| Formula | Symmetry | System | Functional | Remark | Result |
|---|---|---|---|---|---|
| scheelite-type zirconium germanate | - | Co_Zr defect, 25% Co | PBEsol+SOC | - | net spin magnetisation per cell 4.994 μ_B; max. atomic spin moment ms 3.027 μ_B; magnitude of the largest atomic orbital magnetic moment 0.069 μ_B |
| CsMgTlCl6 | P312, #149 | Se_Cl defect, 1 in 18 | AM05 | - | net spin magnetisation per cell 1 μ_B; max. atomic spin moment ms 0.541 μ_B |
| scheelite-type hafnium germanate | - | Ru_Hf defect, 12.5% Ru | WC | - | net spin magnetisation per cell 2 μ_B; max. atomic spin moment ms 1.441 μ_B |
| LiSr3Be3B3O9F4 | R3m, #160 | S_F defect (3-fold site), 1 in 8 | MS2 | - | net spin magnetisation per cell 1 μ_B; max. atomic spin moment ms 0.396 μ_B |
| Sr3CoRuO6 | R-3c, #167 | Ta_Ru defect, 1 in 4 | vdW-DF-C09 | - | net spin magnetisation per cell 17 μ_B; max. atomic spin moment ms 2.529 μ_B |
| wurtz-kesterite Li2ZnSnS4 | - | Pb_Li defect (site 1 of 2), 1 in 8 | r2SCAN+rVV10 | - | net spin magnetisation per cell 1 μ_B; max. atomic spin moment ms 0.180 μ_B |
| tricalcium silicate | P63mc, #186 | Cl_O defect (site 3 of 3), 1 in 20 | r²SCAN | - | net spin magnetisation per cell 1 μ_B; max. atomic spin moment ms 0.073 μ_B |
| BaAu2SnS4 | I222 | Cl substituting for S, 1 in 16 | TM | - | net spin magnetisation per cell 1 μ_B; max. atomic spin moment ms 0.248 μ_B |
| CrPS4 | C2/m | As substituting for P, 1 in 6 | rVV10 | - | net spin magnetisation per cell 18 μ_B; max. atomic spin moment ms 2.719 μ_B |
| Rb4MnBr6 | R-3c, #167 | neutral H_i defect, 44-atom cell | r²SCAN | - | net spin magnetisation per cell 19 μ_B; max. atomic spin moment ms 4.637 μ_B |
| ZnSnSiO5 | Amm2, #38 | neutral v_Zn defect (2-fold site), 48-atom cell | r²SCAN | - | net spin magnetisation per cell 2.001 μ_B; max. atomic spin moment ms 0.273 μ_B |
| MgMn4O8 | C2, #5 | N_O defect (site 4 of 4), 1 in 16 | HLE17 | doubtful | net spin magnetisation per cell 1.004 μ_B; max. atomic spin moment ms 3.787 μ_B |
| 1T-hafnium diselenide | - | Ru_Hf defect, 25% Ru | mTASK | - | net spin magnetisation per cell 2 μ_B; max. atomic spin moment ms 1.349 μ_B |
| chalcopyrite copper aluminum ditelluride | - | Fe_Cu defect, 1 in 8 | r2SCAN+rVV10 | - | net spin magnetisation per cell 3 μ_B; max. atomic spin moment ms 2.799 μ_B |
| BeV2O6 | C2, #5 | neutral Va_O defect (site 1 of 3), 36-atom cell | GGA-PBEsol | - | net spin magnetisation per cell 2 μ_B |
| W3MoS2Se6 | P-6m2, #187 | neutral Mo_i defect, 36-atom cell | r2SCAN+rVV10 | doubtful | net spin magnetisation per cell 0.417 μ_B; max. atomic spin moment ms 0.148 μ_B |